1. bare amorphous InGaZnO4, Sn atom (bonded to 4 N, and to 2 O of the surface) of intact adsorbed Sn(NMe2)4, coverage 0.86 per nm²: r2SCAN ΔSCF on r2SCAN+rVV10 geometries (remark: not checked against measurements; one small patch, and a learned potential made the glass) core-level Sn 3d5/2 binding-energy shift (relative to Sn bonded to 4 N in gaseous Sn(NMe2)4) 0.98 eV, initial-state part of the Sn 3d5/2 shift (relative to Sn bonded to 4 N in gaseous Sn(NMe2)4) 2.08 eV, final-state (screening) part of the Sn 3d5/2 shift (relative to Sn bonded to 4 N in gaseous Sn(NMe2)4) -1.10 eV
2. gaseous tetramethoxotin (Sn(OMe)4), Sn atom (bonded to 4 O), isolated molecule: RPBE ΔSCF on r2SCAN+rVV10 geometries core-level Sn 3d5/2 binding-energy shift (relative to Sn bonded to 4 C in gaseous SnMe4) 1.48 eV